Simulation summary

- GaPtFeMn (space group F-43m), (110) face, film 4.2 angstroms in thickness: DFT (PBEsol) vacuum work function 4.3 eV
- NbTaLi2O6 (space group R3), substitutional Mn impurity at the Li site (Mn_{Li}) (site 1 of 2), sublattice concentration 1/8: PBE0 computed largest spacing between adjacent energy levels near the Fermi level 3.067 eV, computed electronic gap between occupied and empty levels 0.000 eV, net magnetic moment of the simulation cell (spin only) 4.002 μB, largest on-site spin moment 4.518 μB
- GaTl2InSe4 (space group P2/m), (110) face, film 13.6 angstroms in thickness: DFT (PBEsol) electron affinity (EA) 3.6 eV
- Hf2Zr2S4TeSe3 (space group P1): DFT (PBEsol) computed E_g 1.3 eV
- Al2Ga2InAs2P3 (space group Cm): MACE-MPA-0 (machine-learned potential) mean atomic volume 23 Å³/atom
- NiPO3 (space group C2/m): rev-vdW-DF2 (remark: not the ground state; doubtful) m_e* 2.66 m_0
- cesium tin(IV) iodide (space group Fm-3m), (111) face, film 20.0 angstroms in thickness: DFT (PBE) ionization energy 5.4 eV [lab value: Cs2SnI6 (Fm-3m): ionisation energy = 5.92 eV (approximate value, X-ray photoelectron spectroscopy)]
- NiPdSi2 (space group Pmmn), (010) face, film 9.9 angstroms in thickness: DFT (PBEsol) density of states within about 0.2 eV of the Fermi energy 0.367 states/eV per atom
- Ge2Si3 (space group C2/m), (110) surface, 7.7 Å film, hydrogen-capped: DFT (PBE) computed E_g (direct) 1.645 eV
- HfTi3O8 (space group Amm2): DFT (r2SCAN) average high-frequency dielectric constant 5.448, n_∞ (orientational average) 2.334
- L10 GaMn (space group P4/mmm): PW91 density of states within about 0.2 eV of the Fermi energy 0.451 states/eV per atom, mean Fermi velocity ⟨v_F⟩ 5.231 10⁵ m/s, degree of spin polarisation around E_F -26.87 %, largest on-site spin moment 2.335 μB
- Ti2Pt2GeSi (space group R3m), (11-20) surface, 4.2 Å film: DFT (PBEsol) average nearest-neighbor distance ⟨d_NN⟩ 2.440 angstrom, separation of the film's two opposite outermost atomic planes 2.312 angstrom, minimum distance between any two atoms 2.394 angstrom
- SnMg2SiO6 (space group R3): hybrid DFT (HSE06) computed largest spacing between adjacent energy levels near the Fermi level 5.458 eV, computed electronic gap between occupied and empty levels 5.458 eV
- In2AlSb3 (space group I-4m2), Ge substituting for In, 25% Ge: DFT (r2SCAN) lattice parameter a 4.521 angstrom, unit-cell parameter c 19.24 angstrom, average distance from the impurity site to the 4 nearest atoms 2.749 angstrom, change in cell volume per atom -1.286 %
- CaKCO3F (space group P-6m2), (11-20) face, film 12.9 angstroms in thickness: HSE06@PBE electron affinity (EA) 1.5 eV
- C15 HfV2 (space group Fd-3m), Ti substituting for V, 1 in 16: DFT (r2SCAN) (remark: doubtful) density of states within about 0.4 eV of the Fermi energy 1.850 states/eV per atom